Task: estimate the r2SCAN+rVV10 result for AlReHf2 (Fm-3m, #225).
Answer: formation energy -0.40 eV per atom

Task: estimate the r²SCAN result for V3B4 (Immm, #71).
Answer: elongation of the equilibrium shape 1.07, flatness of the equilibrium shape 1.05, mean surface energy of the equilibrium shape 3.22 J/m², formation energy of a 5 nm particle -0.653 eV per atom and sphericity of the equilibrium shape 0.91

Task: estimate the r²SCAN result for Li5Rb3GeO6 (Cccm, #66).
Answer: formation energy -1.87 eV per atom

Task: estimate the DFT code (PBEsol) result for Si: silicon with 1 P added and 3 Si removed, in charge state +1, structure 3bdcb6.
Answer: energy from the start 0.70 eV

Task: estimate the r2SCAN+rVV10 result for Ge2TeSeS2 (P1, #1).
Answer: formation energy -0.26 eV per atom

In experiments on YAlO3 (perovskite, Pnma), the density is 5.35 g/cm³ (from unit-cell volume).
Task: estimate the r²SCAN result for YAlO3 (R-3c).
Answer: density 5.39 g/cm³ and cohesive energy 6.86 eV/atom

Task: estimate the r²SCAN result for CaThN2 (I41/amd).
Answer: density 7.44 g/cm³, energy above competing phases -172 meV/atom and cohesive energy 6.04 eV/atom

Q: What does r²SCAN give for the cubic perovskite strontium hafnium sulfide (110) surface?
A: The surface energy is 0.36 J/m².

Q: What does r2SCAN+rVV10 give for CaIr2Ge2 (I4/mmm)?
A: The formation energy is -0.72 eV per atom.

Task: estimate the r2SCAN+rVV10 result for MgBa3Te2S3 (P6_3/mcm, #193).
Answer: density 4.87 g/cm³, energy above competing phases 28 meV/atom, cohesive energy 4.44 eV/atom and states at Fermi level 0.13 per eV per atom

Task: estimate the r²SCAN result for MoWB2 (I4_1md, #109).
Answer: density 12.14 g/cm³, energy above competing phases -2 meV/atom, cohesive energy 6.94 eV/atom and states at Fermi level 0.31 per eV per atom

Task: estimate the r²SCAN result for barium metatantalate (P4/mmm, #123).
Answer: net magnetic moment 0.00 μB per atom

Q: What does r²SCAN give for sulvanite-type copper tantalum telluride?
A: The electronic permittivity by r2SCAN is 8.86.

As measured, CaCrO4 (I41/amd) has a density of 3.14 g/cm³ (chromatite).
Task: estimate the r²SCAN result for chromatite (calcium chromate).
Answer: density 3.17 g/cm³, energy above competing phases -173 meV/atom and cohesive energy 5.35 eV/atom

Task: estimate the VASP (PBEsol) result for WSe2 with 40% WS2, doped with 10^20.7 cm⁻³ Nb, grown at 1100 °C with anion share 0.6.
Answer: log10 of the holes per cm³ 20.70 and supersaturation -0.282 eV

Task: estimate the r²SCAN result for Ti3OsGa5H (P-6) (no spin).
Answer: volume 14.4 Å³ per atom